## tetragonal diiron arsenide (P4/nmm, tetragonal)
WC results
net magnetization: 1.04 μB/atom

## molybdenum, (111)-oriented slab, about 8 Å thick, with Fe for the outermost Mo
AM05 results
net magnetization: 0.46 μB/atom